First-principles data

compound  symmetry  system  functional  remark  result
diamond cubic Si  -  substitutional Se next to substitutional B, charge 0, spin 1/2, about Cs symmetry, nucleus: Si with 4 Si at 2.36 to 2.37 Å, 8.09 Å from the atom with the most spin  HSE06 hybrid DFT  probably depends on the cell's size; the isotropic part lacks core polarization  isotropic ²⁹Si hyperfine coupling a -14.1 MHz; axial ²⁹Si hyperfine coupling b (A∥ = a + 2b) -0.34 MHz
hexagonal La2O3  -  Cu-for-La substitution, charge +1, spin 1/2, about C1 symmetry, nucleus: O with 5 La at 2.68 to 2.81 Å and 2 O at 2.92 to 2.98 Å, with the most spin  r²SCAN on HSE06 geometries  a lower, rearranged state exists; in a test radical the isotropic part was over 25% off the all-electron value  isotropic ¹⁷O hyperfine coupling a -86.1 MHz; axial ¹⁷O hyperfine coupling b (A∥ = a + 2b) -115 MHz
bare, unpassivated (100) TiN  -  Se atom (bonded to 2 H, and to Ti of the surface) of intact adsorbed H2Se, adsorbate coverage of 0.86 per nm²  r²SCAN ΔSCF on r²SCAN+rVV10 geometries  its lab check passed, but had no case like this; its calibration, in a metal, may not carry over  core-level Se 3d5/2 binding energy (from the Fermi level, calibrated to one measured line) 56.91 eV
reaction NiCp(NO)(g) + 5 O2(g) → Ni(s) + 5 CO2(g) + 3/2 H2(g) + 1/2 N2(g) + H2O(g)  -  -  ωB97M(2) with measured sublimation enthalpies  the same calculation in ωB97M-V missed its lab check  reaction enthalpy at 298 K -23.59 eV
amorphous indium gallium zinc oxide with an atomic ratio of In:Ga:Zn = 3:2:1  -  Ga atom (bonded to 5 O; 3.41 Å from the defect) at an O vacancy (charge +2; the missing O was bonded to 1 In and 2 Ga; nearest metals In at 1.9 Å, Ga at 2.2 Å, Ga at 2.7 Å, Ga at 3.4 Å and Ga at 3.5 Å)  HSE06 on r²SCAN geometries  such values missed their lab check; a learned potential made the glass; includes a lasting rearrangement of the glass  quadrupole coupling C_Q of ⁷¹Ga -20.1 MHz
2H-WS2 (P63/mmc) with Cl on 6.25% of the S sites (2.3×10²¹ cm⁻³)  -  bulk layered crystal, periodic array of neutral dopants, at the undoped r2SCAN+rVV10 lattice, site symmetry 3m, no spin-orbit coupling  r²SCAN on r²SCAN+rVV10 geometries  the same calculation in HSE06 missed its lab check; another form is close in energy, and other methods may prefer it  optical effective mass (undoped host with as many electrons in rigid bands) 0.644 m_e; unscreened plasma energy (undoped host with as many electrons in rigid bands) 2.22 eV
Ge4SeS3  P-1  Pt on Ge's site, an ordered alloy, on the 2i site with 2 S + 1 Se neighbours at a mean 2.48 Å  r²SCAN+rVV10  -  Bader charge of the Pt atom (defect charge +1) 0.12 e; Bader charge of the Pt atom (defect charge 0) -0.02 e; Bader charge of the Pt atom (defect charge -2) -0.21 e; Bader charge of the Pt atom (defect charge -4) -0.52 e
underdense amorphous InGaZnO4 of density 5.53 g/cm³  -  O atom (of a hydroxyl; neighbours Zn at 1.98 Å (which has 4 O), In at 2.15 Å (5 O), In at 2.49 Å (6 O); H at 1.020 Å; 1.02 Å from the defect) at interstitial H (charge +1; as a hydroxyl; nearest metals Zn at 2.3 Å, Ga at 2.5 Å, In at 2.6 Å, Zn at 2.8 Å and In at 2.9 Å), 1 eV line broadening, absolute energy scale set by the measured peak of ZnO  r²SCAN with half a core hole  not checked against measurements; a learned potential made the glass  peak cross-section of the O K-edge absorption (1st of 3 peaks) 0.67 Mb; peak cross-section of the O K-edge absorption (2nd of 3 peaks) 1.07 Mb; peak cross-section of the O K-edge absorption (3rd of 3 peaks) 1.32 Mb
wurtzite AlN  P63mc  C on N's site next to Ga on Al's site, charge +1, spin 1, about C1 symmetry, nucleus: N with 4 Al at 1.86 to 1.91 Å, 3.07 Å from the atom with the most spin  PBEsol on HSE06 geometries  -  isotropic ¹⁴N hyperfine coupling a 1.74 MHz; axial ¹⁴N hyperfine coupling b (A∥ = a + 2b) 1.92 MHz; quadrupole coupling eQVzz/h of ¹⁴N 0.41 MHz; net spin on the atom (in its Voronoi cell) 0.072 electrons
clean (110)-oriented GaAs surface  -  reaction Sb(CH3)3(g) → Sb(CH3)2* + CH3* (dissociative adsorption; Sb(CH3)2 goes to the As atom and CH3 to the Ga atom) at two top atoms that face each other across a trough (bare Ga and bare As), 1.35 nm² surface cell  HSE06-D3(BJ)//r²SCAN+rVV10  r2SCAN+rVV10 missed its lab check on barriers; a higher saddle may lie on the way  activation barrier (from the adsorbed state) 1.62 eV; transition-state energy (relative to the separated reactants) 0.21 eV; reverse barrier 1.20 eV
HO2⁻-induced W–O scission in WO2(OH)-OWO2OH (a cluster mimicking WO3) in aqueous medium via a pathway that preserves the reagent's O–O bond  -  3 additional explicit waters, etchant concentration 1 mol/L, via initial coordination of the entering group to the metal  r²SCAN-D4/SMD//B3LYP-D4  this method missed its lab check; includes the metal's uptake of water; the metal may hold too few waters; forms with a further bridge, which can be much lower, were left out  Gibbs energy of the reactant complex relative to the separated reactants (25 °C) -119.7 kJ/mol; Gibbs energy of the first transition state relative to the separated reactants (W-O forms, 25 °C) -99.5 kJ/mol; Gibbs energy of the intermediate relative to the separated reactants (with the bond whole and a new group other than water on the metal, 25 °C) -107.2 kJ/mol; Gibbs energy of the second transition state relative to the separated reactants (W-O breaks, 25 °C) -80.6 kJ/mol
AlOs  Pm-3m  Ag diffusing by the vacancy mechanism, on the Os sublattice, in a pair with one Os vacancy  r2SCAN meta-GGA  not checked against measurements  solute-vacancy binding energy (positive if they attract) 0.29 eV
F-covered amorphous SiO2 (4.1 F atoms/nm²)  -  etch step (*O)SiF3 + H(g) → *OH + SiF3(g) (H• breaking the last Si-O back bond, from the O side; once the site has reacted with 2 HF), initial bond lengths at one Si site: Si–F 1.56, 1.57, 1.57 Å, Si–O 1.60 Å, cell area 1.45 nm²  HSE06-D3(BJ)//r²SCAN+rVV10  not checked against measurements; one patch of a glass that a learned potential made; one site of one small amorphous model; the surface is metastable, as it has a lower form  adsorption energy before reaction (negative if bound) -0.05 eV; reaction energy (from the separated reactants to the separated products) 0.98 eV
(0001)-oriented wurtzite Al0.67Sc0.33N between shorted (110)-oriented molybdenum electrodes  -  8 cation planes thick, ordered alloy with zigzag chains of the rarer cation, bcc Mo strained to fit the film, abrupt single-domain model, with Hf in place of all the outermost cations at its top interface  RPBE on r²SCAN+rVV10 geometries  not checked against measurements  difference between the polarities in the two interfaces' mean electron barrier (polarized up minus down) -0.25 eV; energy difference between the polarities (polarized up minus down) -1.19 J/m²
amorphous In-Zn oxide (In:Zn = 1:1)  -  Zn atom (neighbours O at 1.86, 1.94 and 1.95 Å; nearest metal In at 2.90 Å; 2.14 Å from the defect) at an O vacancy with one H 2.7 Å away (charge 0; as H on metal; the missing O was bonded to 2 In and 1 Zn; the metals nearest to the vacant site are In at 1.7 Å, Zn at 2.1 Å, In at 2.2 Å, In at 3.1 Å and Zn at 3.7 Å)  r2SCAN meta-GGA  not checked against measurements; a learned potential made the glass; the isotropic part lacks core polarization; this form is never the stable one in HSE06  isotropic ⁶⁷Zn hyperfine coupling 18.8 MHz; principal ⁶⁷Zn hyperfine value (smallest in size) 12.6 MHz; principal ⁶⁷Zn hyperfine value (middle in size) 17.7 MHz; principal ⁶⁷Zn hyperfine value (largest in size) 26.0 MHz
amorphous GeO2  -  reaction Ge-O + HCl → Ge-Cl + H-O of one molecule with one Ge-O bond, at one 1.75 Å bond picked as typical, with the attacked Ge bonded to 4 O, and the leaving O to 2 Ge at an angle of 126° to the bond  r²SCAN+rVV10  a learned potential made the glass; the highest of 2 saddles  zero-point correction to the transition-state energy (relative to the free gas and the empty glass) 0.05 eV